Calculated properties

Task: estimate the transition-state theory on r2SCAN+rVV10 result for a single sodium adatom on the silicon (100)-(2×1) surface with one hydrogen atom bonded to every dimer atom (remark: this method missed its lab check on barriers; may depend on the cell and k-mesh).
Answer: adatom hop rate per path along the second-easiest diffusion direction at 25 °C 280000 s⁻¹, adatom hop rate per path along the second-easiest diffusion direction at 100 °C 5e+06 s⁻¹, adatom hop rate per path along the second-easiest diffusion direction at 250 °C 1.4e+08 s⁻¹ and adatom hop rate per path along the second-easiest diffusion direction at 400 °C 8.6e+08 s⁻¹